Compound; System; Theory; Remark; Result
zincblende Ge0.5Si0.5; Mg in an interstitial position (Mg_i), ordered approximant, net defect charge +2 e, 1×10²⁶ defects/m³, e-ph scattering omitted; r2SCAN + T-matrix and Boltzmann transport; "this method missed its lab check on dopants that give free carriers; the real, disordered material conducts heat much less well"; "lattice thermal conductivity at 300 K (free paths limited by boundaries to 20 nm) 8.39 W/(m K); lattice thermal conductivity at 300 K (free paths limited by boundaries to 100 nm) 19.6 W/(m K); lattice thermal conductivity at 300 K (free paths limited by boundaries to 1000 nm) 45.2 W/(m K)"
supported Ta_4 cluster on a graphene sheet; energetically preferred 3D or upright adsorption geometry; r2SCAN+rVV10; -; "shortest Ta-Ta distance within the cluster 2.57 Å; shortest distance to a surface C atom 2.37 Å; net Bader charge on the cluster 1.57 e; net Hirshfeld spin moment on the cluster 1.1 μB; adhesion energy against the free cluster frozen in this shape (positive if bound) 3.08 eV"